First-principles data

crystal	system	functional	remark	ΔEC on doping (host-core aligned) [eV]	Bloch spectral weight of the CB edge [%]	projection of the CBM state onto Ge [%]
Ge-doped 4H-SiC (P6₃mc, 1.3×10²¹ cm⁻³, 2.78% of C sites substituted)	neutral impurity under periodic boundary conditions, cubic-like (k) site surrounded by 4 Si, site-symmetry group 3m, cell held at the undoped r2SCAN lattice, without spin-orbit coupling	TASK on r2SCAN geometries	not checked against measurements; another form is close in energy, and other methods may prefer it	0.017	97	2.1